Simulation summary

Compound	Theory	Remark	H_i migration barrier, [001] direction [eV]	H_i migration barrier, [1-30] direction [eV]
GB diffusion of H in bcc Mo (along the Σ5(310)[001] STGB)	PBEsol	the same calculation in r2SCAN missed its lab check	0.46	0.46